First-principles data

With transition-state theory on HSE06-D3(BJ)//r²SCAN+rVV10, we obtain for the reaction Mo(C6H6)2 → Mo(C6H6)* + C6H6 on wz-CoO(0001) with 5.7 bridging OH nm⁻², as a model of the native oxide on cobalt (1.40 nm² supercell, gas pressure 10 Pa) (remark: r2SCAN+rVV10 missed its lab check on sticking probabilities; a lower path may exist; a structure isn't fully relaxed) a log10 of the net turnover frequency in s⁻¹ at 150 °C, neglecting competing reactions of -4.0, a log10 of the net turnover frequency in s⁻¹ at 250 °C, neglecting competing reactions of -3.2, a log10 of the net turnover frequency in s⁻¹ at 350 °C, neglecting competing reactions of -2.7 and a log10 of the net turnover frequency in s⁻¹ at 450 °C, neglecting competing reactions of -2.2.

Calculations on the reaction MoCl5 → MoCl4* + Cl* at a full inhibitor layer of octylphosphonic acid (bound by OctPO3H2 → PC8H18O3* + ½ H2; 5.9 per nm²), less one molecule per cell, on clean Mo(110) (1.54 nm² supercell, gas pressure 10 Pa) with transition-state theory on rev-vdW-DF2//r²SCAN+rVV10 (remark: not checked against measurements; a product has no bond to the surface, and might desorb; each molecule is taken to wait as the bound ion; from a constrained structure, not a true saddle; the adsorbed precursor is ionized, so this holds only at about one per cell; the reference layer relaxed to a lower form; the top may be a constrained point on the way into the layer; with estimated vibrations) yield a log10 of the net turnover frequency in s⁻¹ at 250 °C, neglecting competing reactions of -11.8, a log10 of the net turnover frequency in s⁻¹ at 400 °C, neglecting competing reactions of -9.4 and a log10 of the net turnover frequency in s⁻¹ at 550 °C, neglecting competing reactions of -7.8.

With r²SCAN+rVV10, we obtain for MoCl5 adsorbed on a full inhibitor layer of aniline (bound by aniline → C6H6N* + ½ H2; 4.0 per nm²) on Ru(0001) + (2×2)-O_hcp at θ = 1/4 (supercell area of 1.76 nm²) (remark: not checked against measurements; the adsorbed precursor is ionized, so this holds only at about one per cell) an energy change on adsorption of the intact molecule (negative if bound) of -1.67 eV.

Calculations on the reaction Ru(tmm)(CO)3 → Ru(tmm)(CO)2* + CO (Ru(tmm)(CO)3 = tricarbonyl(trimethylenemethane)ruthenium) at a full inhibitor layer of aniline (bound by aniline → C6H6N* + H*; 2.7 per nm²) on bare amorphous Al2O3 (1.11 nm² cell, gas at 10 Pa) with transition-state theory on ωB97M-V//r²SCAN+rVV10 (remark: not checked against measurements; an unconfirmed saddle; one patch of a glass that a learned potential made; with estimated vibrations) yield a log10 of the rate constant from the adsorbed state in s⁻¹ at 250 °C of -9.6.

Calculations on the reaction [C4H10O3Si]H* + RuO4 → [C4H10O3Si]ORuO2(OH)* at a full inhibitor layer of butyltrihydroxysilane (bound by Si(nBu)(OH)3 → SiC4H11O3* + ½ H2; 5.6 per nm²) on bare TiN(100) (1.78 nm² cell, gas at 10 Pa) with transition-state theory on r²SCAN+rVV10 (remark: not checked against measurements; with estimated vibrations) yield a log10 of the net turnover frequency in s⁻¹ at 150 °C, neglecting competing reactions of -7.7, a log10 of the net turnover frequency in s⁻¹ at 250 °C, neglecting competing reactions of -6.4 and a log10 of the net turnover frequency in s⁻¹ at 350 °C, neglecting competing reactions of -5.4.

Calculations on the reaction N-H* + Hf(NEtMe)4 → N-Hf(NEtMe)3* + HNEtMe (Hf(NEtMe)4 = tetrakis(ethylmethylamido)hafnium) on Si(100)-2×1 fully covered by H–Si–Si–NH2 dimers with the same orientation along the row (1.18 nm² supercell, gas pressure 10 Pa) with transition-state theory on rev-vdW-DF2//r²SCAN+rVV10 (remark: this method missed its lab check on sticking probabilities; crowded by its periodic images) yield a log10 of the net turnover frequency in s⁻¹ at 150 °C, neglecting competing reactions of 1.4, a log10 of the net turnover frequency in s⁻¹ at 250 °C, neglecting competing reactions of 0.1, a log10 of the net turnover frequency in s⁻¹ at 350 °C, neglecting competing reactions of -0.7 and a log10 of the net turnover frequency in s⁻¹ at 450 °C, neglecting competing reactions of -1.3.

Calculations on the reaction [C7H5O2]* + HfCl4 → Cl* + [C7H5O2]HfCl3* at a full inhibitor layer of benzoic acid (bound by PhCOOH + OH* → C7H5O2* + H2O; 5.0 per nm²) on a-HfO2 with a surface OH coverage of 6.7 per nm² (supercell area of 1.19 nm²) with optB88-vdW//r²SCAN+rVV10 (remark: not checked against measurements; from a constrained structure, not a true saddle; one patch of a glass that a learned potential made) yield a transition-state energy relative to the separated reactants of 3.16 eV and a ΔE‡ (from the adsorbed state) of 3.73 eV.

Calculations on the reaction AlHMe2 → AlHMe* + Me* (AlHMe2 = hydridodimethylaluminium) at a full inhibitor layer of aniline (bound by aniline → C6H6N* + ½ H2; 5.4 per nm²) on bare Cu(111) (1.48 nm² cell, gas at 10 Pa) with transition-state theory on optB88-vdW//r²SCAN+rVV10 (remark: not checked against measurements; an inhibitor lifts off the surface, over an unknown barrier; from a constrained structure, not a true saddle; includes a rearrangement of the surface; other bonds change too; the inhibitors move aside, over an unknown barrier; the product can fall back, so it assumes a further step that takes 1 s; the top may be a constrained point on the way into the layer; with estimated vibrations) yield a log10 of the net turnover frequency in s⁻¹ at 150 °C, neglecting competing reactions of -7.4, a log10 of the net turnover frequency in s⁻¹ at 250 °C, neglecting competing reactions of -8.3 and a log10 of the net turnover frequency in s⁻¹ at 350 °C, neglecting competing reactions of -8.9.

Calculations on the reaction Co(C5H5)* + H2 → CoH* + CpH on methylated amorphous SiO2 (a model of SiOCH), with 2.8 Si-CH3 and 1.4 OH per nm², carrying the product of O-H* + CoCp2 → O-Co(C5H5)* + CpH (supercell area of 1.45 nm²) with rev-vdW-DF2//r²SCAN+rVV10 (remark: not checked against measurements; a spin crossing wasn't calculated; one patch of a glass that a learned potential made; the precursor's own reaction is doubtful; the slab may have a lower form) yield a ΔE‡ (from the adsorbed state) of 0.67 eV and a transition-state energy relative to the separated reactants of -0.06 eV.

With rev-vdW-DF2//r²SCAN+rVV10, we obtain for the reaction O-[C5H13O2Si]* + MoO2Cl2 → O-MoOCl2(O[C5H13O2Si])* at a full inhibitor layer of trimethoxy(propyl)silane (bound by Si(nPr)(OMe)3 + H* → SiC5H13O2* + CH4O; 2.0 per nm²), less one molecule per cell, on amorphous WO3 with an OH density of 4.1 nm⁻², as a model of native W oxide (supercell area of 1.46 nm²) (remark: not checked against measurements; one patch of a glass that a learned potential made) a reaction energy with the products still adsorbed, referenced to the separated reactants of -0.03 eV.

With transition-state theory on r²SCAN+rVV10, we obtain for the reaction O-H* + Ti(NMe2)4 → O-Ti(NMe2)3* + HNMe2 (Ti(NMe2)4 = tetrakis(dimethylamido)titanium) on model Ru native oxide: disordered RuO2 overlayer on Ru(0001), 3.8 OH per nm² (1.57 nm² supercell, gas pressure 10 Pa) (remark: not checked against measurements; its electronic state is in doubt; one patch of a glass that a learned potential made) a −kB d ln k_des/d(1/T) of the gaseous product at 250 °C of 1.03 eV, a log₁₀ of the Arrhenius prefactor for desorption of the gaseous reaction product, in s⁻¹, at 250 °C of 19.1 and a log10 k_des (k_des in s⁻¹) for the gaseous product at 250 °C of 9.1.

With r²SCAN+rVV10, we obtain for the reaction N-H* + MoF6 → N-MoF5* + HF on θ-phase TaN(0001) capped by one monolayer of NH in the next N positions (supercell area of 0.89 nm²) (remark: this method missed its lab check on barriers; includes a rearrangement of the surface; its electronic state is in doubt) a ΔE‡ (from the adsorbed state) of 1.60 eV.

Calculations on H2O adsorbed on a full inhibitor layer of 3-hexyne (bound by hexyne → C6H9* + ½ H2; 3.0 per nm²) on clean Pt(111) (supercell area of 1.67 nm²) with optB88-vdW//r²SCAN+rVV10 (remark: r2SCAN+rVV10 missed its lab check on layers' densities and losses) yield an energy change on adsorption of the intact molecule (negative if bound) of -0.28 eV.

With optB88-vdW//r²SCAN+rVV10, we obtain for H2O adsorbed on a full inhibitor layer of butanoic acid (bound by nPrCOOH → C4H7O* + O* + ½ H2; 4.0 per nm²) on clean W(110) (supercell area of 1.48 nm²) (remark: r2SCAN+rVV10 missed its lab check on layers' densities and losses) an energy change on adsorption of the intact molecule (negative if bound) of -0.45 eV.

Calculations on the reaction [C5H5N]* + Ru(tmm)(CO)3 → [C5H5N]Ru(tmm)(CO)2* + CO (Ru(tmm)(CO)3 = tricarbonyl(trimethylenemethane)ruthenium) at a full inhibitor layer of pyridine (bound by pyridine → C5H4N* + H*; 2.0 per nm²), less one molecule per cell, on amorphous MoO3 with an OH density of 4.1 nm⁻², as a model of native Mo oxide (supercell area of 1.46 nm²) with optB88-vdW//r²SCAN+rVV10 (remark: not checked against measurements; a structure isn't fully relaxed; from a constrained structure, not a true saddle; one patch of a glass that a learned potential made) yield a transition-state energy relative to the separated reactants of 1.53 eV and a ΔE‡ (from the adsorbed state) of 2.45 eV.

Calculations on the reaction MoOCl3* + H2 → MoHOCl2* + HCl on hydroxylated m-ZrO2(-111) surface (bridging OH density 4.5 nm⁻²) with the adsorbed O-MoOCl3* formed by O-H* + MoOCl4 → O-MoOCl3* + HCl (1.33 nm² supercell, gas pressure 10 Pa) with transition-state theory on rev-vdW-DF2//r²SCAN+rVV10 (remark: not checked against measurements) yield an Arrhenius parameter Ea for the rate constant from the adsorbed state at 250 °C of 1.25 eV, a log10 of the rate constant from the adsorbed state in s⁻¹ at 250 °C of -0.5, a log10 of the rate constant of the reverse reaction in s⁻¹ at 250 °C of 10.5 and a log10 of the reactive sticking coefficient at 250 °C of -14.1.

Calculations on H2 adsorbed on AlN(0001), with NH2 on three in four of the top Al atoms and NH3 on the rest, carrying the product of Mo(PhEt)2 → Mo(PhEt)* + PhEt (supercell area of 1.00 nm²) with r²SCAN+rVV10 (remark: not checked against measurements; its electronic state is in doubt; the polar slab has an unscreened field; the precursor's own reaction is doubtful) yield an energy change on adsorption of the intact molecule (negative if bound) of -0.08 eV.

With r²SCAN+rVV10, we obtain for the reaction Ge-H* + RuO4 → Ge-(RuO4·H)* on Si0.5Ge0.5(100) carrying OH on the Si and H on the Ge of each dimer, alternately on either side of the row (supercell area of 1.22 nm²) (remark: not checked against measurements; one random arrangement of the alloy) a ΔE, separated reactants → adsorbed products, annealed surface of -3.32 eV.

Calculations on dicobalt hexacarbonyl tert-butylacetylene adsorbed on a-Si3N4 with 4.3 NH2/nm² and 4.3 NH/nm² (supercell area of 1.16 nm²) with transition-state theory on r²SCAN+rVV10 (remark: not checked against measurements; a lower, reacted state exists; one patch of a glass that a learned potential made; the slab has a lower form) yield an Arrhenius Ea for molecular desorption at 250 °C of 0.87 eV, a log10 of the frequency factor for molecular desorption in s⁻¹ at 250 °C of 18.8, a log10 k_des (k_des in s⁻¹) for desorption of the intact molecule at 150 °C of 8.4, a log10 k_des (k_des in s⁻¹) for desorption of the intact molecule at 250 °C of 10.4, a log10 k_des (k_des in s⁻¹) for desorption of the intact molecule at 350 °C of 11.7 and a log10 k_des (k_des in s⁻¹) for desorption of the intact molecule at 450 °C of 12.7.

Calculations on the reaction [C4H9S]* + MoCl5 → Cl* + [C4H9S]MoCl4 at a full inhibitor layer of butanethiol (bound by BuSH → C4H9S* + ½ H2; 6.1 per nm²) on bare Co(0001) (1.47 nm² cell, gas at 10 Pa) with transition-state theory on r²SCAN+rVV10 (remark: not checked against measurements; the separated products may be too high; with estimated vibrations) yield a −kB d ln k_des/d(1/T) of the gaseous product at 400 °C of 1.10 eV, a log₁₀ of the Arrhenius prefactor for desorption of the gaseous reaction product, in s⁻¹, at 400 °C of 19.7 and a log10 k_des (k_des in s⁻¹) for the gaseous product at 400 °C of 11.5.

With HSE06-D3(BJ)//r²SCAN+rVV10, we obtain for the reaction HfCl4 → HfCl3* + Cl* at a full inhibitor layer of (dimethylamino)trimethylsilane (bound by SiMe3(NMe2) + H* → SiC3H9* + C2H7N; 2.8 per nm²) on OH-terminated wurtzite ZnO(0001) with a bridging hydroxyl density of 5.6 nm⁻² (supercell area of 1.44 nm²) (remark: not checked against measurements; a product has no bond to the surface, and might desorb; a surface atom is drawn up, over an unknown barrier; the polar slab has an unscreened field) a reaction energy with the products still adsorbed, referenced to the separated reactants of -0.85 eV.

Calculations on tetrakis(dimethylamido)hafnium adsorbed on clean Rh(111) (0.99 nm² supercell, gas pressure 10 Pa) with transition-state theory on optB88-vdW//r²SCAN+rVV10 (remark: not checked against measurements; crowded by its periodic images; its electronic state is in doubt; r2SCAN+rVV10's magnetism here may be an artefact) yield a log10 of the equilibrium site occupancy (fraction of sites) by the intact molecule at 250 °C, neglecting reactions of 0.0.